SrSnF6 (Fm-3m): theory against experiment

Lattice constant a: lab: 8.594 Å (ordered ReO3 type, cubic, form listed for 953 K and below) | calculated: r2SCAN 8.756 Å; HSE06 8.768 Å